{"compound": "bare Ta(110)", "system": "surface Ta atom (bonded to 10 Ta, and to 5 C of the adsorbate; level with the adsorbate-free surface's top heavy atom) beside intact adsorbed HfCp(NMe2)3, coverage 0.81 per nm²", "method": "r2SCAN+rVV10", "remark": "partly dissociated, with a bond stretched by over 18%", "d_min(Ta–Ta) [Å]": 2.77, "maximum bond distance r_max(Ta–Ta) [Å]": 3.26, "smallest r(Ta–C) to the adsorbed species [Å]": 2.28, "length of the longest tantalum–carbon bond to the adsorbed species [Å]": 2.72}